HSE06 on r²SCAN+rVV10 geometries run on 180° domain wall of (010) orientation in Hf0.750Zr0.250O2 in its polar orthorhombic Pca2_1 structure, phase flip of the tetragonal pattern, polar layers coincident across the wall, Pbca-like local stacking, a single random decoration of 168 lattice sites (remark: not checked against measurements) finished: wall energy = -17 mJ/m²
r²SCAN run on 180° domain wall of (100) orientation in Zr0.75Hf0.25O2 in its polar orthorhombic Pca2_1 structure, with the tetragonal pattern reversed and the polar layers in register, cations ordered with one Hf in each 12-atom cell (remark: not checked against measurements; the functionals may have ended in unlike forms of the wall; a lower form on the path isn't counted) finished: wall energy = 264.7 mJ/m²
HSE06 on r²SCAN+rVV10 geometries run on the 180° domain wall on (010) in polar orthorhombic (Pca21) ZrO2, with the tetragonal pattern reversed and the polar layers in register, which is locally Pbca, strained across the polar axis by 0% along a and +1.5% along b (remark: not checked against measurements) finished: wall energy = 11.3 mJ/m²
LDA on r²SCAN+rVV10 geometries run on 180° domain wall of (010) orientation in HfO2 in its polar orthorhombic Pca2_1 structure, local Pbca wall (tetragonal reversed, polar layers in register), a/b strain -1.5%/0% (remark: not checked against measurements) finished: wall energy = -47 mJ/m², barrier for the whole wall to move one step (with oxygen staying in its cation tetrahedron) = 510.6 mJ/m²